Calculated properties

## BSF in No. 38, Cl replacing S, 1 out of 8
HSE06+D3(BJ) results
remark: doubtful: a missing or small moment may come from starting with too little spin, or none
theoretical largest eigenvalue gap in the neighborhood of the Fermi level: 3.448 eV
net spin magnetisation per cell: 0.000 μB
max. atomic spin moment ms: 0.001 μB

## Si2N2O in Cmc21
GW (G₀W₀@r2SCAN) results
theoretical largest eigenvalue gap in the neighborhood of the Fermi level: 7.366 eV
theoretical energy gap between occupied and unoccupied states: 7.366 eV

## CuNaClI in No. 156
optPBE-vdW results
theoretical largest eigenvalue gap in the neighborhood of the Fermi level: 1.544 eV
theoretical energy gap between occupied and unoccupied states: 1.544 eV

## α-arsenic selenide
CAM-B3LYP results
theoretical largest eigenvalue gap in the neighborhood of the Fermi level: 5.000 eV
theoretical energy gap between occupied and unoccupied states: 5.000 eV
experimental value: optical gap 2.0 eV (monoclinic, single crystal, 10 K, direct-transition fit to absorption edge)

## Mg2MnGaN4 in Pmn21, neutral N vacancy (site 2 of 3), 32-atom cell
DFT-HSE06 results
theoretical largest eigenvalue gap in the neighborhood of the Fermi level: 0.782 eV
theoretical energy gap between occupied and unoccupied states: 0.782 eV
net spin magnetisation per cell: 9 μB
max. atomic spin moment ms: 2.514 μB

## WCl₃Br in No. 12, I replacing Cl (2-fold site), 16.7% I doping
DFT-r2SCAN results
theoretical largest eigenvalue gap in the neighborhood of the Fermi level: 1.027 eV
theoretical energy gap between occupied and unoccupied states: 0.254 eV

## Na2H6PtO6 in P-3
HSE06+D3(BJ) results
theoretical largest eigenvalue gap in the neighborhood of the Fermi level: 4.475 eV
theoretical energy gap between occupied and unoccupied states: 4.475 eV

## zircon-type lutetium orthovanadate, Zn replacing vanadium, 1 out of 6
r2SCAN+rVV10 results
theoretical largest eigenvalue gap in the neighborhood of the Fermi level: 2.316 eV
theoretical energy gap between occupied and unoccupied states: 0.000 eV
experimental value: undoped LuVO4 (I41/amd): band gap 3.8 eV (single crystal)

## Ag₃PdSc₃O₈ in No. 12, neutral O vacancy (next to 1 Ag, 1 Pd and 2 Sc), 30-site supercell
DFT-r2SCAN results
theoretical largest eigenvalue gap in the neighborhood of the Fermi level: 0.947 eV
theoretical energy gap between occupied and unoccupied states: 0.947 eV

## stannite CZTS, Ca replacing Sn, 1 out of 4
DFT-HSE06 results
theoretical largest eigenvalue gap in the neighborhood of the Fermi level: 1.203 eV
theoretical energy gap between occupied and unoccupied states: 0.000 eV

## Al₅GaAs₂Sb₄ in No. 156
MGGAC results
theoretical largest eigenvalue gap in the neighborhood of the Fermi level: 1.268 eV
theoretical energy gap between occupied and unoccupied states: 1.268 eV

## AlSc₃N₄ in No. 10, Si replacing Al, 1 out of 4
DFT-HSE06 results
theoretical largest eigenvalue gap in the neighborhood of the Fermi level: 1.306 eV
theoretical energy gap between occupied and unoccupied states: 0.000 eV

## Mo₂WSe₄Te₂, Bi replacing Se (site 2 of 4) in a sheet, 1 out of 12
HSE12 results
theoretical largest eigenvalue gap in the neighborhood of the Fermi level: 1.010 eV
theoretical energy gap between occupied and unoccupied states: 0.936 eV
net spin magnetisation per cell: 1 μB
max. atomic spin moment ms: 0.375 μB

## Sc₄MgCaO₈ in No. 160, neutral Sc vacancy (6-fold site), 28-site supercell
DFT-HSE06 results
remark: doubtful
theoretical largest eigenvalue gap in the neighborhood of the Fermi level: 2.939 eV
theoretical energy gap between occupied and unoccupied states: 1.613 eV
net spin magnetisation per cell: 3 μB
max. atomic spin moment ms: 0.821 μB

## weberite GaNiNa₂F₇
WC results
remark: not the ground state
theoretical largest eigenvalue gap in the neighborhood of the Fermi level: 1.335 eV
theoretical energy gap between occupied and unoccupied states: 1.335 eV

## NiCdC₂O₆ in No. 148, Co replacing Ni, 1 out of 7
DD-r2SCANH results
theoretical largest eigenvalue gap in the neighborhood of the Fermi level: 5.968 eV
theoretical energy gap between occupied and unoccupied states: 5.968 eV
net spin magnetisation per cell: 15 μB
max. atomic spin moment ms: 2.744 μB